formula, symmetry, system, method, calculated band gap [eV]
K2PbI4, "C2/m, monoclinic", -, evGW@r2SCAN, 4.32
In2Al5As4Bi3, "R3m, rhombohedral", under uniaxial strain of -0.8% in the [1-100] direction, HISS, 0.00
KO8, "I4mm, tetragonal", -, r2SCAN meta-GGA, 0.00
Pt2Cu3, "C2/m, monoclinic", -, SG4, 0.00
In2Ga2SbAs3, C2, -, PBE0, 1.10
ZrTi3Si4, Cm, -, WC, 0.00
ThTeF2, "Pmmn, orthorhombic", under uniaxial strain of -0.8% in the [001] direction, r2SCAN+rVV10, 1.64
CdZn2STe2, "I-4m2, tetragonal", under uniaxial strain of +3% in the [001] direction, HSE06 hybrid DFT, 1.57